First-principles data

compound & symmetry & system & functional & remark & result \\
\hline
freestanding (101)-oriented tetragonal ZrO$_{2}$ (P42/nmc) thin film with a thickness of 5 cation layers & - & indexed on a 3.6 × 3.6 × 5.2 Å cell, bare & LDA on r²SCAN+rVV10 geometries & not checked against measurements & surface energy (mean of both faces) 1.41 J/m²; energy with respect to the bulk monoclinic (P21/c) phase 455.2 meV per cation; parent-crystal ΔE vs. bulk monoclinic (P21/c) 54.7 meV per cation; abs(E$_{vac}$(top face) − E$_{vac}$(bottom face)) 0.00 eV \\
free-standing (100) slab of antipolar orthorhombic (Pbca) Hf$_{0.5}$Zr$_{0.5}$O$_{2}$ with 8 cation layers & - & indexed on a 10.0 × 5.2 × 5.1 Å cell, Hf and Zr in alternate planes, bare & r²SCAN on r²SCAN+rVV10 geometries & not checked against measurements & surface energy (mean of both faces) 1.98 J/m²; energy with respect to the bulk monoclinic (P21/c) phase 451.3 meV per cation; parent-crystal ΔE vs. bulk monoclinic (P21/c) 40.9 meV per cation; abs(E$_{vac}$(top face) − E$_{vac}$(bottom face)) 0.00 eV \\
a free-standing (101) film of 5 cation layers cut from tetragonal (P42/nmc) HfO2 & - & indexed on a 3.6 × 3.6 × 5.2 Å cell, with 4 HF taken up on each face per 45 Å² cell & PBEsol on r²SCAN+rVV10 geometries & not checked against measurements; it may have no barrier to the lower form; only metastable & surface energy (mean of both faces, relative to the crystal and free HF at 0 K) -0.92 J/m²; relative energy (references: bulk monoclinic P21/c and free HF, 0 K) -122.8 meV per cation; adsorption energy per HF relative to the bare film (negative if favorable) -1.510 eV \\
isolated slab of 4 cation layers cleaved from bulk rutile TiO$_{2}$ (P42/mnm) along the (110) plane & - & 2×1 cell, with 2 NH3 taken up on each face per 38 Å² cell & r²SCAN on r²SCAN+rVV10 geometries & not checked against measurements & surface energy (mean of both faces, relative to the crystal and free NH3 at 0 K) -0.04 J/m²; adsorption energy per NH$_{3}$ relative to the bare film (negative if favorable) -0.754 eV \\
6-cation-layer free-standing (001) slab of C2/m θ-Al$_{2}$O$_{3}$ & - & indexed on a 11.8 × 2.9 × 5.6 Å cell, 2×1 cell, with 5 H2O taken up on each face per 34 Å² cell & r²SCAN+rVV10 & this method missed its lab check & surface energy (mean of both faces, relative to the crystal and free H2O at 0 K) -1.21 J/m²; adsorption energy per H$_{2}$O relative to the bare film (negative if favorable) -1.679 eV \\
(201) NiSi surface & Pnma, No. 62 & outer planes as cut: Ni/Si/Ni/Si at depths of 0.0/0.1/0.3/0.6 Å, axes: 5.2 × 3.4 × 5.6 Å & rev-vdW-DF2 & not checked against measurements & surface energy 2.22 J/m² \\
(213) NbAl$_{3}$ surface & I4/mmm, No. 139 & outer planes as cut: Nb/Al/Al/Al at depths of 0.0/0.4/0.7/1.1 Å, axes: 3.8 × 3.8 × 8.6 Å & rev-vdW-DF2 & not checked against measurements & surface energy (at mid-range chemical potentials) 2.59 J/m²; surface energy (Al-poor limit) 2.45 J/m²; surface energy (Al-rich limit) 2.73 J/m² \\
(101) Al$_{3}$Ta surface & I4/mmm, No. 139 & outer planes as cut: Al/Ta/Al/Al at depths of 0.0/0.9/1.8/2.6 Å, axes: 3.8 × 3.8 × 8.6 Å & rev-vdW-DF2 & not checked against measurements & surface energy (at mid-range chemical potentials) 2.51 J/m²; surface energy (Al-poor limit) 2.43 J/m²; surface energy (Al-rich limit) 2.59 J/m² \\
(110) NiAl surface & Pm-3m, No. 221 & - & RPBE//rev-vdW-DF2 & not checked against measurements & surface energy 1.38 J/m² \\